Calculated properties

K2Sn(OH)6 (potassium stannate trihydrate) in R-3; r²SCAN; Vzz(K): -0.79 ×10²¹ V/m²; potassium electric field gradient (EFG) asymmetry parameter: 0.00; absolute value of eQV_zz/h at the potassium nucleus: 1.16 MHz; maximum potassium nuclear quadrupole resonance (NQR) frequency: 0.579 MHz; Vzz(Sn): -2.20 ×10²¹ V/m²; tin electric field gradient (EFG) asymmetry parameter: 0.00
AgIn2 in Fm-3m; r²SCAN; B0: 55 GPa
Co3F6O6Sb4 in R3; r2SCAN+U shifted to the HSE06 gap; absorption threshold for vertical transitions at α = 1 μm⁻¹: 4.31 eV; calculated onset–gap separation (E_onset − E_gap): 0.64 eV; absorption threshold for vertical transitions at α = 10 μm⁻¹: 4.87 eV; direct optical absorption coefficient α at λ = 589 nm: 0.00 per μm; theoretical maximum power conversion efficiency of a 0.5 μm thick solar cell from direct absorption: 0.1 %
BFeIr in Fdd2; r²SCAN; density of states at the Fermi level with spin-orbit coupling: 0.45 per eV per atom; atomisation energy per atom including spin-orbit effects: 5.91 eV atom⁻¹
C4H8N4O2 in P-1; r2SCAN+rVV10; average partial charge on carbon by Bader partitioning: 1.03 e; average partial charge on hydrogen by Bader partitioning: 0.47 e; average partial charge on oxygen by Bader partitioning: -1.28 e; average partial charge on nitrogen by Bader partitioning: -1.33 e
Ca6FNSn2 in Fm-3m; r2SCAN shifted to the HSE06 gap; direct optical absorption coefficient α at λ = 589 nm: 27 per μm; theoretical maximum power conversion efficiency of a 0.5 μm thick solar cell from direct absorption: 19.2 %
In4Pd2Sr in Pnma; r²SCAN; average partial charge on strontium by Bader partitioning: 1.32 e; average partial charge on palladium by Bader partitioning: -0.98 e; average partial charge on indium by Bader partitioning: 0.16 e
orthorhombic MnNiGe in Pnma; r²SCAN; shear modulus: 52.7 GPa; Young's modulus of elasticity: 138 GPa; Poisson's ratio (μ): 0.31; volumetric mass density: 7.83 g cm⁻³; inverse volume compressibility: 117 GPa; A^U: 0.52
GeSnTm in Cmcm; r²SCAN; real part of the relative permittivity at 633 nm: -2.2; imaginary part of the dielectric function at 633 nm: 18
Rb3UCl6 in P21/c; r2SCAN+U; formation energy from the elements: -2.27 eV atom⁻¹
GeORbSSeTl in C2/m; r2SCAN+rVV10; Rb 4p electron count per atom (filled states): 6.0; centre of gravity of the occupied Rb 4p states with respect to the top of the valence band: -10.62 eV; Tl 6s electron count per atom (filled states): 1.9; centre of gravity of the occupied Tl 6s states with respect to the top of the valence band: -4.25 eV; Tl 6p electron count per atom (filled states): 0.8; centre of gravity of the occupied Tl 6p states with respect to the top of the valence band: -2.08 eV
Na2PaPb3Se6 in C2/m; r2SCAN+rVV10; depth of the other spin channel's band edge below the valence band maximum: 1.02 eV; opposite-spin CBM relative to the overall CBM: 0.20 eV
BrFr3H2 in P-3m1; r2SCAN+rVV10; DOS effective mass md* of the conduction band: 0.44 mₑ; effective DOS Nc (T = 300 K): 7.2e+18 per cm³; ΔE to next CB: 1.25 eV; effective mass of a hole (m*h): 1.6 mₑ; density of states effective mass of holes: 3.0 mₑ; NV (300 K): 1.3e+20 per cm³
In3MgY4 in I4/mmm; r²SCAN; unscreened Drude plasma frequency ħω_p: 3.00 eV; lowest bare plasma energy over all polarisations: 2.78 eV; lowest volume plasmon energy Ep: 12.32 eV; −Re(ε)/Im(ε) at a wavelength of 633 nm: 0.13; fraction of incident sunlight absorbed by an opaque specimen: 43 %; luminous transmittance T_lum for a 10 nm thin film: 22 %
Mg3Si2 in P4_32_12; r²SCAN; ε2^inter(3 eV): 21; ε2^inter(5 eV): 4.8
P4S10 in P-1; r2SCAN+rVV10; shortest P–S distance: 1.91 Å
CoLa3Mg in Pm-3m; r²SCAN; mean La Bader volume: 30.7 Å^3; mean Mg Bader volume: 42.7 Å^3; mean Co Bader volume: 21.8 Å^3
RbTl2ZnCl5 in I4/mcm; r2SCAN+rVV10; in-plane (ab) electron effective mass: 0.51 mₑ; electron effective mass along c: 1.5 mₑ
Br6RbTlW in P-31c; r2SCAN+U+rVV10; mean Rb Bader volume: 29.3 Å^3; mean Tl Bader volume: 34.4 Å^3; mean W Bader volume: 14.5 Å^3; mean Br Bader volume: 39.6 Å^3
LiMgPb2 in P4/mmm; r²SCAN; density of states at the Fermi level with spin-orbit coupling: 0.33 per eV per atom
Ni12SnTi3 in P4/mmm; r²SCAN; worst-axis ρ0λ: 116 ×10⁻¹⁶ Ω m²
Ba2Sb4Sn2Sr in C2/m; HSE; calculated band gap: 0.00 eV
AgCu2In2MgY3 in Amm2; r²SCAN; Vzz(Mg): 0.24 ×10²¹ V/m²; magnesium electric field gradient (EFG) asymmetry parameter: 0.79; absolute value of eQV_zz/h at the magnesium nucleus: 1.16 MHz; maximum magnesium nuclear quadrupole resonance (NQR) frequency: 0.316 MHz; Vzz(Cu): 3.16 ×10²¹ V/m²; copper electric field gradient (EFG) asymmetry parameter: 0.39
Y3PdZn3Ge2 in P-62m; r²SCAN; CIELAB lightness: 74; CIELAB red-green coordinate a*: 3; b* value: -2; C*ab: 3